Calculated properties

Formula & Symmetry & System & Theory & Remark & Result \\
\hline
Pb4S3Te & Cmmm & As substituting for S (site 2 of 2), 1 in 12 & HSE06 & doubtful & net spin moment of the cell 0.000 μB; largest spin moment on one atom 0.000 μB \\
rhombohedral Fe1 Mn2 O6 Ta1 & R3 & neutral manganese antisite on the iron site, supercell of 40 atoms & LDA+U & - & net spin moment of the cell 21 μB; largest spin moment on one atom 4.560 μB \\
orthorhombic Br1 Eu1 I1 & Pnma & neutral iodine-site vacancy, supercell of 24 atoms & PBEsol & - & net spin moment of the cell 57 μB; largest spin moment on one atom 6.962 μB \\
tetragonal Fr2 H2 Pt1 & I4/mmm & cobalt atom occupying a platinum lattice site, 1 of 5 replaced & PBEsol+SOC & doubtful: the moment doesn't fit the electron count, so bands are partly filled on this k-mesh & net spin moment of the cell 1.112 μB; largest spin moment on one atom 1.284 μB; largest orbital moment on one atom, in size 0.324 μB \\
rhombohedral La2 O6 Pb1 Ti1 & R3 & nitrogen atom occupying an oxygen lattice site (site 1 of 2), 1 of 24 replaced & WC & doubtful & net spin moment of the cell 0.264 μB; largest spin moment on one atom 0.082 μB \\
rhombohedral Cl6 Sn1 Zr1 & R-3 & copper atom occupying a tin lattice site, 1 of 4 replaced & MN15 & - & net spin moment of the cell 1 μB; largest spin moment on one atom 0.591 μB \\
tetragonal Fe1 Ir3 & P4/mmm & lead atom occupying an iridium lattice site (site 2 of 2), 1 of 24 replaced & PBEsol & doubtful & net spin moment of the cell 0.421 μB \\
β-gallium(II) selenide & - & cobalt atom occupying a selenium lattice site, 1 of 16 replaced & rVV10 & doubtful & net spin moment of the cell 1 μB \\
rock-salt SrO & Fm-3m & Lu substituting for Sr, 1 in 16 & HSE06 & doubtful & net spin moment of the cell 0.000 μB; largest spin moment on one atom 0.000 μB \\
cubic Ba2 O6 U1 Zn1 & Fm-3m & osmium atom occupying a uranium lattice site, 1 of 4 replaced & LDA+U & - & net spin moment of the cell 2 μB; largest spin moment on one atom 0.766 μB \\
cubic Cs1 Hg1 Rb1 Te1 & F-43m & arsenic atom occupying a tellurium lattice site, 1 of 8 replaced & PBEsol & - & net spin moment of the cell 1 μB \\
AA-stacked graphite (carbon) & - & neutral single vacancy, supercell of 72 atoms & r2SCAN+rVV10 & doubtful: the moment doesn't fit the electron count, so bands are partly filled on this k-mesh & net spin moment of the cell 2.111 μB; largest spin moment on one atom 0.392 μB \\
monoclinic Ca2 O5 Te1 & C2/c & neutral tellurium-site vacancy, supercell of 32 atoms & r2SCAN & - & net spin moment of the cell 2 μB; largest spin moment on one atom 0.543 μB \\
c-boron nitride & - & lead atom occupying a boron lattice site, 1 of 27 replaced & PBEsol & doubtful & net spin moment of the cell 0.440 μB; largest spin moment on one atom 0.065 μB \\
n = 2 Ruddlesden–Popper Sr3Ti2O7 & - & bismuth atom occupying a strontium lattice site (12-fold site), 1 of 6 replaced & PBEsol & doubtful: the moment doesn't fit the electron count, so bands are partly filled on this k-mesh & net spin moment of the cell 0.697 μB; largest spin moment on one atom 0.153 μB \\
cubic H6 Ir1 Na1 Pb1 & F-43m & manganese atom occupying an iridium lattice site, 1 of 4 replaced & LDA & - & net spin moment of the cell 2 μB; largest spin moment on one atom 1.834 μB \\
rhombohedral perovskite potassium niobium oxide & - & cadmium atom occupying a niobium lattice site, 1 of 7 replaced & r2SCAN+rVV10 & - & net spin moment of the cell 3 μB; largest spin moment on one atom 0.618 μB \\
orthorhombic Cl3 Cs2 I3 Zr1 & Fmm2 & tellurium atom occupying a chlorine lattice site (site 2 of 2), with 16.7% tellurium & PBEsol & doubtful & net spin moment of the cell 0.111 μB; largest spin moment on one atom 0.039 μB \\
VIn7Se8 & Cm & far pair & r2SCAN+D3(BJ) & - & net spin moment of the cell 4 μB; largest spin moment on one atom 1.945 μB; interaction energy of the pair (negative for attraction) -0.066 eV \\
JBW-type silicon dioxide & - & neutral silicon-site vacancy (site 1 of 2), supercell of 36 atoms & PBEsol+SOC & - & net spin moment of the cell 3.999 μB; largest spin moment on one atom 0.752 μB; largest orbital moment on one atom, in size 0.010 μB \\
rhombohedral C35 Si33 Zn2 & R3 & distant pair & r2SCAN+rVV10 & doubtful: the moment doesn't fit the electron count, so bands are partly filled on this k-mesh & net spin moment of the cell 3.851 μB; largest spin moment on one atom 0.234 μB \\
clausthalite (lead(II) selenide) & - & nickel atom occupying a lead lattice site, 1 of 16 replaced & PBEsol & - & net spin moment of the cell 2 μB; largest spin moment on one atom 1.034 μB \\
Mg2GaHg5Te8 & I-42m & far pair & r2SCAN+D4 & doubtful & net spin moment of the cell 0.500 μB; largest spin moment on one atom 0.115 μB \\
cubic Ni7 Pd1 & Fm-3m & cadmium atom occupying a palladium lattice site, 1 of 4 replaced & optPBE-vdW & doubtful & net spin moment of the cell 16.73 μB \\